Computed values

* Y3Zn9In2 (space group Immm): r2SCAN (remark: metallic, and in good metals electrons carry most of the heat) bulk-to-shear modulus ratio 1.75, longitudinal sound velocity 4.51 km/s, transverse sound velocity 2.57 km/s, v_m 2.85 km/s, Debye temperature T_D 320 K, minimum lattice contribution to the thermal conductivity 0.76 W m⁻¹ K⁻¹
* tetragonal LaPt2O4 (space group I41/a, tetragonal): r2SCAN (remark: metallic, and in good metals electrons carry most of the heat) bulk-to-shear modulus ratio 4.04, longitudinal sound velocity 4.47 km/s, transverse sound velocity 1.93 km/s, v_m 2.18 km/s, Debye temperature T_D 275 K, minimum lattice contribution to the thermal conductivity 0.83 W m⁻¹ K⁻¹
* monoclinic LiVO2F2 (space group P21/c, monoclinic): r2SCAN average Bader charge of Li 0.92 e, average Bader charge of V 2.39 e, average Bader charge of O -0.92 e, average Bader charge of F -0.74 e
* CdGa2TeO6 (space group C2/c): r2SCAN hull distance 60 meV per atom, cohesive energy of the solid 4.21 eV per atom, volumetric mass density 6.02 g/cm3, formation energy per atom including spin-orbit coupling -1.596 eV per atom